DFT results

crystal & symmetry & system & functional & remark & surface energy [J/m2] \\
\hline
Al$_6$As$_5$P & Cm, #8 & (010) face, 6.0 Å film & PBE+D3 & doubtful: it includes the strain energy of another functional's geometry & 0.95 \\